First-principles data

We ran r2SCAN meta-GGA on Ti4TaC4 (I4/m) and found that its G is 161 GPa and its Young's modulus of elasticity is 391 GPa. When In₂PbS₄ (No. 62) is calculated with r2SCAN+rVV10, the E_f is -0.8 eV per atom. We ran r2SCAN+U+rVV10 on Cu₃KO₄ (No. 223) and found that its average volume per atom is 11 Å³ per atom. We ran r2SCAN meta-GGA on a (110) slab of RuHfSb (No. 216) and found that its γ_surf is 1.5 J/m². We ran r2SCAN meta-GGA on Fe3Ni9Zn2P7 (P-6) and found that its largest site-resolved magnetic moment is 1.79 Bohr magnetons, its saturation magnetic polarisation Js is 0.00 T, its magnitude of the spin polarization at the Fermi level is 0.00 % and its min(E_non-FM) − EFM is -54 meV per magnetic atom. When Ta₂RaSe₄ (No. 57) is calculated with r2SCAN+rVV10, the bulk modulus B is 70 GPa. We ran r2SCAN+rVV10 on Pb3TiO6 (Cmc21) and found that its total magnetic moment per atom is 0.0 μB/atom. We ran r2SCAN meta-GGA on a (0001) slab of Ta₄TiN₃ (No. 166) and found that its workfunction is 3.8 eV. When Sn₂Mg₅ (No. 72) is calculated with r2SCAN meta-GGA, the total magnetic moment per atom is 0.0 μB/atom. When ZrPb₂O₆ (No. 60) is calculated with r2SCAN meta-GGA, the computed band-gap energy is 1.2 eV. We ran r2SCAN meta-GGA on Ca4AlSi3 (P-1) and found that its mass density is 2.27 g/cc, its energy relative to competing phases is 7 meV per atom, its crystal binding energy relative to isolated atoms is 3.79 eV per atom and its DOS(EF) is 0.20 per eV per atom. We ran r2SCAN meta-GGA on the (103) surface of Cd2SnSiP4 (I-4) (remark: may be polar) and found that its γ_surf is 0.8 J/m². When Pd₃Na₄Ge₄ (No. 128) is calculated with r2SCAN+rVV10, the mass density is 5.52 g/cc, the energy relative to competing phases is 222 meV per atom, the crystal binding energy relative to isolated atoms is 3.22 eV per atom and the DOS(EF) is 0.31 per eV per atom. When a (101) slab of ZnSrPF (No. 129) is calculated with r2SCAN meta-GGA, the γ_surf is 0.8 J/m². When a (100) slab of VP₂O₇ (No. 43) (on: cation) is calculated with r2SCAN meta-GGA, the ΔE_ads(H₂O) at a metal/metalloid cation site is -1.62 eV, the ΔE_ads(NH₃) at a metal/metalloid cation site is -1.93 eV and the ΔΔE_ads(H₂O − NH₃) at a metal/metalloid ion site is 0.31 eV. We ran r2SCAN meta-GGA on a (102̄) slab of Zn₂Hg₂Se₃S (No. 5) and found that its E_vac − E_VBM is 5.8 eV.